Simulation summary

Task: estimate the r2SCAN result for the neutral H interstitial ($\mathrm{H_{i}}$) in orthorhombic Y$_{5}$Ge$_{3}$ (space group Fmmm, No. 69) (32-atom cell).
Answer: greatest distance moved by any host atom 0.027 angstrom

Q: What does PET-OMAD-S (machine-learned potential) give for RhAsSe (space group P213)?
A: The longitudinal acoustic velocity (polycrystalline average) is 5.375 km/s, the aggregate shear-wave velocity V$_{S}$ is 3.054 km/s and the Debye temperature derived from elastic moduli is 390.7 K.

Task: estimate the HSE06+D3 result for monoclinic SbAsO$_{3}$ (space group P2$_{1}$/c, No. 14).
Answer: calculated bandgap 4.59 eV

Task: estimate the HSE06 result for a neutral Hf vacancy in HfZr3N (space group Pm-3m) (40-atom cell, from the pure elements) (remark: doubtful: it includes the strain energy of another functional's geometry).
Answer: E$_{form}$ 1.95 eV

Q: What does PBEsol give for the (100) surface of Mo5Ag (space group C2/m) (7.7 Å film)?
A: The work function φ is 4.08 eV.

Task: estimate the PBEsol result for orthorhombic TaRh$_{6}$Pt$_{5}$ (space group Cmmm, No. 65).
Answer: Debye temperature derived from elastic moduli 390.4 K

Q: What does rVV10 give for Te incorporated on the Si sublattice ($\mathrm{Te_{Si}}$) (site 2 of 2) in α-silicon nitride (space group P31c, No. 159) (1 in 12) (remark: doubtful: it includes the strain energy of another functional's geometry)?
A: The ΔE$_{sub}$ is 7.91 eV.

Q: What does r2SCAN+D3(BJ) give for an isolated sheet of tetragonal VSiTe (space group P4/nmm, No. 129) (2 layers)?
A: The cleavage energy is 0.57 J m⁻².

Q: What does PBEsol give for trigonal U$_{2}$SbN$_{2}$ (space group P$\bar{3}$m1, No. 164)?
A: The a-axis length is 3.814 angstrom, the length of lattice vector c is 7.139 angstrom, the density is 11.55 g/cc, the mean nearest-neighbour distance is 2.407 angstrom and the shortest interatomic distance is 2.232 angstrom.
Measurements on U2SbN2 ((Na0.25Bi0.75)2O2Cl type, I4/mmm) find a density of 11.116 g/cm³ (X-ray density).

Q: What does r2SCAN+SOC give for the (11$\bar{2}$0) rhombohedral Zr$_{2}$GaN surface (space group R3m, No. 160) (6.4 Å film)?
A: The work function φ is 3.08 eV.

Q: What does PET-MAD-S 1.6 (machine-learned potential) give for hexagonal Hf$_{2}$NbB$_{6}$ (space group P6/mmm, No. 191)?
A: The bulk modulus B$_{0}$ is 212 GPa.

Q: What does AM05 give for the (010) surface of YTaN2O (space group Pmc21) (6.1 Å film) (remark: doubtful: it includes the strain energy of another functional's geometry)?
A: The surface energy σ is 0.74 J m⁻².